Simulation summary

MnTi₄Tl₂ (I4/mcm, tetragonal) was studied in PBE, where its cell parameter a equals 10.44 Å and its unit-cell parameter c equals 5.084 Å.

Within PBEsol, Au₆BSi₂ (P6̄2m, hexagonal) is found to have a cell parameter a of 7.781 Å, a D_calc of 14.27 g cm⁻³ and a mean NN distance of 2.472 Å.

MnTe (Cmc21) was studied in PBEsol, where its cell parameter a equals 4.379 Å, its unit cell dimension b equals 7.384 Å, its unit-cell parameter c equals 7.182 Å, its D_calc equals 5.220 g cm⁻³, its mean NN distance equals 2.654 Å and its shortest bond length from Te to its first coordination sphere equals 2.654 Å. Experiment gives MnTe (hexagonal, P63/mmc) a density of 6 g/cm³ (298 K).

Li2TaNbO6 (C2) was studied in PBEsol, where its cell parameter a equals 5.040 Å, its unit cell dimension b equals 9.594 Å, its unit-cell parameter c equals 5.045 Å, its D_calc equals 5.350 g cm⁻³ and its mean NN distance equals 1.978 Å.